Computed values

With r2SCAN, we obtain for KLiAgPS4 in I-4 an electron mass (in the ab plane) of 0.94 m_e and an electron mass (along c) of 0.59 m_e.